ceria (CeO2) (space group Fm-3m) | DFT-LDA (remark: doubtful) | conduction-band effective mass: 3.40 m_e